## Al diffusion along the coincidence interface of Cu(111) with Ti(0001), matched at 4:3 surface cells, rotated by 30°, Ti strained by -0.6% and -0.6%
RPBE results
remark: the same calculation in r2SCAN missed its lab check; an idealized interface
energy barrier for migration along [-101] of the pair formed by Al on a Cu site and a Cu vacancy: 0.70 eV
energy barrier for migration along [1-21] of the pair formed by Al on a Cu site and a Cu vacancy: 0.70 eV

## rhodium silicide (RhSi) (Pnma), Co diffusion via vacancies, replacing rhodium, paired with a rhodium vacancy, b the shortest and c the longest axis
r2SCAN meta-GGA results
remark: not checked against measurements; an upper bound; activation energies built on it missed their lab check
diffusion barrier along [010]: 2.72 eV
in-plane (001) migration barrier, upper bound: 3.17 eV
upper limit on the migration energy for diffusion in all three dimensions: 3.41 eV
energy of the highest solute–vacancy exchange transition state above the lowest-energy solute–vacancy pair: 2.68 eV

## N2(ads) on PF3-precovered Ru(0001) with a PF3 areal density of 2.9 × 10^14 cm⁻², A = 1.02 nm²
rev-vdW-DF2 results
net Bader charge of the adsorbate: -0.20 e
work function shift upon adsorption: 0.02 eV
harmonic ν_max of the adsorbate: 2143 1/cm

## hexagonal La2O3 (P-3m1), Al on La's site next to N on O's site, charge +4, at a 4-fold site of O, C1 symmetry, local vibrational mode: the 3rd highest of 6, mainly a stretch of O-Al
HSE06 at r2SCAN's lattice results
remark: its lab check passed, but had no case like this
harm. freq.: 762 1/cm